* W2S3Te (P3m1), neutral S-on-W antisite (SW) (next to 3 S and 3 Te), supercell size: 24 atoms, reference: pure elements: r2SCAN+rVV10 (remark: doubtful: it includes the strain energy of another functional's geometry) formation energy 4.44 eV
* AgAlTe2 (R-3m), neutral Li interstitial, 28-atom cell, from the pure elements: PET-OMat-S (machine-learned potential) formation energy -0.82 eV
* Na2MgSn (P63/mmc), neutral Mg vacancy, under +1.5% of biaxial strain in the (0001) plane, 32-atom cell, from the pure elements: revPBE (remark: doubtful: it includes the strain energy of another functional's geometry) formation energy 0.84 eV
* RuSbAs (Pmn21), neutral As vacancy, under -1% of biaxial strain in the (010) plane (on the ordered crystal's own axes), 24-atom cell, from the pure elements: MACE-MPA-0 (machine-learned potential) formation energy 3.17 eV
* YAlO3 (Imma), neutral O monovacancy (VO) (5-fold site), supercell size: 40 atoms, reference: pure elements: GGA-PBE (remark: doubtful: it includes the strain energy of another functional's geometry) formation energy 6.39 eV
* Ti3Se4 (P6_3/m), neutral Ti monovacancy (VTi), supercell of 28 atoms, under selenium-rich conditions: PET-MAD-S 1.6 (machine-learned potential) formation energy -0.85 eV
* GeSi3 (P3m1), neutral Si vacancy (next to 3 Ge and 1 Si), under -1.5% of biaxial strain in the (0001) plane, 36-atom cell, Si-rich: LDA (remark: doubtful: it includes the strain energy of another functional's geometry) formation energy 2.78 eV
* CoPd (R-3m), neutral Co vacancy, 32-atom cell, Co-rich: MACE-MPA-0 (machine-learned potential) formation energy 0.98 eV
* kieserite-type MgH2SeO5 (C2/c), neutral Mg-on-Se antisite (MgSe), supercell size: 36 atoms, reference: pure elements: r²SCAN (remark: doubtful: it includes the strain energy of another functional's geometry) formation energy 3.31 eV
* Sn3SSe2 (P-3m1), neutral Sn-on-S antisite (SnS), supercell size: 24 atoms, reference: pure elements: MACE-MPA-0 (machine-learned potential) formation energy 1.43 eV
* In2GaTe3 (P-3m1), neutral Te-on-In antisite (TeIn), supercell size: 24 atoms, reference: pure elements: PET-MAD-S 1.6 (machine-learned potential) formation energy 1.18 eV
* Cs2HgGeCl6 (Amm2), neutral Cs vacancy, 30-atom cell, from the pure elements: PBE+D3(BJ) (remark: doubtful: it includes the strain energy of another functional's geometry) formation energy 4.53 eV
* HfReSi (P31m), neutral Si monovacancy (VSi) (9-fold site), supercell size: 27 atoms, reference: pure elements: rSCAN (remark: doubtful: it includes the strain energy of another functional's geometry) formation energy 4.37 eV
* GaAlN2 (P3m1), neutral Al monovacancy (VAl), supercell size: 36 atoms, reference: pure elements: GGA-PBE (remark: doubtful: it includes the strain energy of another functional's geometry) formation energy 9.06 eV
* PtSeTe, neutral Te vacancy (site 1 of 3) in a sheet, 36-atom cell, from the pure elements: GGA-PBE formation energy 1.89 eV
* TaNbC2 (R-3m), neutral Nb-on-Ta antisite, 28-atom cell, from the pure elements: SevenNet-l3i5 (machine-learned potential) formation energy 0.19 eV
* ZrTaB4 (P6/mmm), neutral O in an interstitial position (O(i)), supercell size: 24 atoms, reference: pure elements: MACE-MPA-0 (machine-learned potential) formation energy 0.85 eV
* SrTiO2Se (P4mm), neutral O monovacancy (VO), supercell size: 30 atoms, reference: pure elements: SevenNet-0 (machine-learned potential) formation energy 3.72 eV
* In3As2Sb (Pm), neutral As vacancy (site 4 of 4), 24-atom cell, from the pure elements: LDA (remark: doubtful: it includes the strain energy of another functional's geometry) formation energy 2.51 eV
* Y4SeSTe4 (Imm2), neutral O interstitial, 30-atom cell, from the pure elements: SevenNet-0 (machine-learned potential) formation energy -4.09 eV
* V4C3N (Pm-3m), neutral N monovacancy (v(N)), supercell size: 32 atoms, reference: pure elements: GGA-PBEsol formation energy 1.44 eV
* Cd3ZnTe4 (P3m1), neutral Cd-on-Zn antisite, 32-atom cell, from the pure elements: RPBE (remark: doubtful: it includes the strain energy of another functional's geometry) formation energy -0.02 eV
* MoSi3C4 (P3m1), neutral Mo monovacancy (VMo), supercell size: 32 atoms, reference: pure elements: LAK (remark: doubtful: it includes the strain energy of another functional's geometry) formation energy 1.84 eV
* Na3AgS2 (Ibam), neutral S monovacancy (VS), supercell size: 24 atoms, reference: pure elements: MACE-MPA-0+D3(BJ) (machine-learned potential) formation energy 3.85 eV
* spinel ZnIn2O4 (Fd-3m), neutral F interstitial, 28-atom cell, from the pure elements: LDA (remark: doubtful: it includes the strain energy of another functional's geometry) formation energy -0.09 eV
* CoCuAl2 (P4/mmm), neutral Al-on-Cu antisite, 32-atom cell, from the pure elements: GGA-PBEsol formation energy 0.93 eV
* In4Al4As3Sb5 (Cm), neutral As-on-Al antisite (AsAl) (next to 4 Sb), supercell size: 48 atoms, reference: pure elements: GGA-PBEsol formation energy 1.44 eV
* CdZn3O4 (Cm), neutral O monovacancy (VO) (site 8 of 8), supercell size: 32 atoms, reference: pure elements: PBE+D3 (remark: doubtful: it includes the strain energy of another functional's geometry) formation energy 3.13 eV
* Ir, neutral vacancy (VIr), supercell size: 27 atoms, reference: pure elements: GGA-PBEsol (remark: doubtful) formation energy 2.38 eV [measured: Ir (Fm-3m): vacancy formation energy 1.97 eV]
* AuCuAl4 (I422), neutral Al-on-Cu antisite (AlCu), supercell size: 24 atoms, reference: pure elements: SevenNet-0 (machine-learned potential) formation energy 0.61 eV
* Ag9In2Sn (P2/m), neutral Sn self-interstitial (Sn(i)), supercell size: 24 atoms, reference: pure elements: PET-OMAD-S (machine-learned potential) formation energy 2.39 eV
* Ba2AlSb (Amm2), neutral Ba monovacancy (VBa) (next to 4 Al, 8 Ba and 3 Sb), supercell size: 32 atoms, reference: pure elements: GGA-PBEsol (remark: doubtful: it includes the strain energy of another functional's geometry) formation energy 2.43 eV